{"compound": "Ti3VIn2", "space_group": "P-3m1", "method": "DFT-r2SCAN", "logarithmic derivative of the magnetic moment with respect to volume": 4.11, "bulk modulus B [GPa]": 95.7}
{"compound": "MnSb₃", "space_group": "#204", "method": "r2SCAN+rVV10", "logarithmic derivative of the magnetic moment with respect to volume": 0.97, "bulk modulus B [GPa]": 39.7}
{"compound": "BaSr₃Ag", "space_group": "#221", "method": "DFT-r2SCAN", "logarithmic derivative of the magnetic moment with respect to volume": -0.04, "bulk modulus B [GPa]": 15.8}
{"compound": "La₆ScIn", "space_group": "#123", "method": "DFT-r2SCAN", "logarithmic derivative of the magnetic moment with respect to volume": 4.38, "bulk modulus B [GPa]": 31.3}
{"compound": "FePd4Ag2", "space_group": "R-3m", "method": "DFT-r2SCAN", "logarithmic derivative of the magnetic moment with respect to volume": 0.38, "bulk modulus B [GPa]": 152}
{"compound": "CeRhC2", "space_group": "P43", "method": "DFT-r2SCAN", "logarithmic derivative of the magnetic moment with respect to volume": 0.95, "bulk modulus B [GPa]": 140}
{"compound": "Ni₂VTeSe₂", "space_group": "#11", "method": "r2SCAN+rVV10", "logarithmic derivative of the magnetic moment with respect to volume": 2.16, "bulk modulus B [GPa]": 25.5}
{"compound": "Nb₃VGa₂C₂", "space_group": "#156", "method": "DFT-r2SCAN", "logarithmic derivative of the magnetic moment with respect to volume": 18.6, "bulk modulus B [GPa]": 183}
{"compound": "Ba₂ZrRuO₆", "space_group": "#225", "method": "DFT-r2SCAN", "logarithmic derivative of the magnetic moment with respect to volume": 0.13, "bulk modulus B [GPa]": 175}
{"compound": "InCr₂Te₄", "space_group": "#227", "method": "r2SCAN+rVV10", "logarithmic derivative of the magnetic moment with respect to volume": 0.48, "bulk modulus B [GPa]": 52.4}
{"compound": "YTiGe", "space_group": "I4/mmm", "method": "DFT-r2SCAN", "logarithmic derivative of the magnetic moment with respect to volume": 0.31, "bulk modulus B [GPa]": 90.0}
{"compound": "Y₄IrTeSe₂", "space_group": "#10", "method": "r2SCAN+rVV10", "logarithmic derivative of the magnetic moment with respect to volume": 5.25, "bulk modulus B [GPa]": 68.5}
{"compound": "FePd₄Au₃", "space_group": "#123", "method": "DFT-r2SCAN", "logarithmic derivative of the magnetic moment with respect to volume": 0.17, "bulk modulus B [GPa]": 167}
{"compound": "HfTaCr", "space_group": "Imma", "method": "DFT-r2SCAN", "logarithmic derivative of the magnetic moment with respect to volume": 3.47, "bulk modulus B [GPa]": 125}
{"compound": "Y₄CoZn", "space_group": "#15", "method": "DFT-r2SCAN", "logarithmic derivative of the magnetic moment with respect to volume": 1.17, "bulk modulus B [GPa]": 49.1}
{"compound": "Ba₃Mg₂", "space_group": "#123", "method": "DFT-r2SCAN", "logarithmic derivative of the magnetic moment with respect to volume": 0.99, "bulk modulus B [GPa]": 13.3}